DFT results

HSE06 hybrid DFT predicts that orthorhombic TaNb₂BiO₁₀ (Amm2) (on the lattice of TaNb2VO10) has a calculated band gap of 3.29 eV. PBE+D3(BJ) predicts that Li3LaBi2 (P-3m1) (+2% biaxial strain in the (0001) plane) (remark: without LO-TO splitting) has a top optical phonon of 374 cm-1.